DFT results

Crystal; Symmetry; System; Functional; Result
GeSiTe2Y4; #65; -; LDA; density of states within about 0.2 eV of the Fermi level 0.260 states/eV per atom
AgW; #221; -; LDA; "density of states within about 0.2 eV of the Fermi level 1.227 states/eV per atom; mean Fermi velocity 3.743 10⁵ m/s"
CmSe2; Fm-3m; -; rMS-RPBEl; "density of states within about 0.2 eV of the Fermi level 0.622 states/eV per atom; mean Fermi velocity 3.939 10⁵ m/s; spin polarisation near the Fermi level 39.62 %; largest spin moment on one atom 6.703 μB"
GaIn3O; #221; on the lattice of Y3GaO; r2SCAN; "density of states within about 0.2 eV of the Fermi level 0.500 states/eV per atom; elastic constant C11 67.63 GPa; elastic constant C12 61.50 GPa; elastic constant C44 -14.75 GPa"
CdMg2Se4Sn; #25; -; LDA; density of states within about 0.2 eV of the Fermi level 0.103 states/eV per atom
YCu2AlGa; I4mm; at 20 GPa; r2SCAN; density of states within about 0.2 eV of the Fermi level 0.444 states/eV per atom
Ag2CaGe2; #139; +4.5% biaxial strain in the (001) plane; TM; "density of states within about 0.2 eV of the Fermi level 0.306 states/eV per atom; energy relative to the unstrained cell 23.83 meV/atom; mean in-plane stress, positive in tension 3.442 GPa"
Ge2Ni3Ru3Si2; #8; +1% biaxial strain in the (010) plane; rev-vdW-DF2; density of states within about 0.2 eV of the Fermi level 0.722 states/eV per atom